## interstitial hydrogen near the interface between amorphous HfO2 and monolayer WS2, 4.3 Å into the amorphous HfO2 from interface 1, bonded to 1 Hf + 1 O at charge +1, bonded to 2 Hf at charge -1
TASK results
remark: one site in one model; one charge is only metastable; the same calculation in HSE06 missed its lab check
Et − EV (+1/0, ML WS2): 4.31 eV